Simulation summary

* (010)-oriented K2MnSe2 surface in Ibam: DFT (r2SCAN) VBM depth below vacuum 3.59 eV
* (10-14)-oriented La2ZnMnO6 surface in R-3: DFT (r2SCAN) VBM depth below vacuum 6.05 eV